Computed values

Calculations on Zn diffusing interstitially in TaN in P-62m, No. 189 with PBEsol on r²SCAN geometries (remark: not checked against measurements; may not be converged with the cell's size) yield a highest saddle-point energy along the Zn diffusion path relative to bulk Zn of 10.20 eV.
Calculations on Li migration by the interstitial mechanism in HfB2 in P6/mmm with PBEsol on r²SCAN geometries (remark: not checked against measurements; may not be converged with the cell's size) yield a highest saddle-point energy along the Li diffusion path relative to bulk Li of 7.35 eV.